compound	space group	system	theory	calculated bandgap energy [eV]
Sn₂PdCuS₆	Cm	-	BEEF-vdW	0.00
PbHSeBr	P6₃mc	-	r²SCANh	3.36
TiMnF₆	Fm3̄m	under biaxial strain of -1% in the (111) plane	DFT-HSE06	3.55
CoPdSe3	R3c	-	LAK	0.00